Calculated properties

At the r2SCAN level, TiAl3-type InPd3 [I4/mmm] shows a density of states within about 0.2 eV of the Fermi energy of 0.368 states/eV per atom and a mean magnitude of the group velocity on the Fermi surface of 7.134 10⁵ m/s. According to optB86b-vdW, AgCuZn4 [C2/m] (-4.5% biaxial strain in the (100) plane) has a density of states within about 0.2 eV of the Fermi energy of 0.208 states/eV per atom. According to r2SCAN, Mn3Si [Pm-3m] (in the unit cell of Mn3Ge) has a density of states within about 0.2 eV of the Fermi energy of 0.651 states/eV per atom, a mean magnitude of the group velocity on the Fermi surface of 2.767 10⁵ m/s, a spin polarization around the Fermi energy of -49.35 %, a G_VRH of 76.34 GPa, a Hill Young's modulus E_H of 182.1 GPa and a single-crystal elastic constant C11 of 164.1 GPa. At the PBEsol level, HfMnAuRh [F-43m] (in the unit cell of HfMnIrRh) shows a density of states within about 0.2 eV of the Fermi energy of 0.747 states/eV per atom, a mean magnitude of the group velocity on the Fermi surface of 5.070 10⁵ m/s, a spin polarization around the Fermi energy of -22.16 %, a single-crystal elastic constant C12 of 230.8 GPa, a single-crystal elastic constant C44 of 81.60 GPa and a maximum spin magnetic moment on a single atom of 3.634 μ_B. At the mTASK level, ScCr4C4 [I4/m] shows a density of states within about 0.2 eV of the Fermi energy of 0.673 states/eV per atom. According to r2SCAN, HfZrIrCo [F-43m] (remark: not the ground state) has a density of states within about 0.2 eV of the Fermi energy of 0.478 states/eV per atom, a mean magnitude of the group velocity on the Fermi surface of 4.241 10⁵ m/s, a spin polarization around the Fermi energy of 49.37 %, a G_VRH of 73.79 GPa, a Hill Young's modulus E_H of 194.3 GPa and a single-crystal elastic constant C11 of 273.0 GPa. At the HSE06 level, Co2AgCuAl6 [P3m1] (external pressure of 12 GPa) shows a density of states within about 0.2 eV of the Fermi energy of 0.237 states/eV per atom. According to PBEsol+SOC, FeSi2 [P6/mmm] has a density of states within about 0.2 eV of the Fermi energy of 0.603 states/eV per atom, a maximum spin magnetic moment on a single atom of 2.341 μ_B and a highest atom-resolved orbital moment m_L in absolute value of 0.070 μ_B. At the HSE06 level, Ti5Rh3 [Im-3m] shows a density of states within about 0.2 eV of the Fermi energy of 0.911 states/eV per atom, a G_VRH of 31.64 GPa, a Hill Young's modulus E_H of 89.90 GPa, a single-crystal elastic constant C11 of 217.0 GPa, a single-crystal elastic constant C12 of 174.0 GPa and a single-crystal elastic constant C44 of 41.05 GPa. At the rSCAN level, SbGa3N2As2 [Cm] (external pressure of 3 GPa) shows a density of states within about 0.2 eV of the Fermi energy of 0.194 states/eV per atom. According to TM, Sc2PAs [P63/mmc] has a density of states within about 0.2 eV of the Fermi energy of 0.161 states/eV per atom. According to PBEsol, Hf2Mn6B [Fm-3m] has a density of states within about 0.2 eV of the Fermi energy of 0.911 states/eV per atom, a spin polarization around the Fermi energy of -32.46 % and a maximum spin magnetic moment on a single atom of 1.776 μ_B.